Computed values

With r²SCAN, we obtain for EuCdSi in No. 189 a compression modulus of 56 GPa. Calculations on CeCuP in P63/mmc with r²SCAN yield a compression modulus of 96 GPa. Calculations on SrEuFe₄P₄ in No. 123 with r²SCAN yield a compression modulus of 63 GPa. With r²SCAN, we obtain for ScPt₄Al in No. 139 a compression modulus of 212 GPa. With r2SCAN+rVV10, we obtain for Li2GeS3 in Cmc21 a compression modulus of 39 GPa. Calculations on NaSi₂B₁₂O₅ in No. 12 with r2SCAN+rVV10 yield a compression modulus of 137 GPa. Calculations on Mg₆Sn₂Ge in No. 164 with r²SCAN yield a compression modulus of 49 GPa. With r²SCAN, we obtain for Zr₉Be₈Si₄Te₃ in No. 8 a compression modulus of 124 GPa.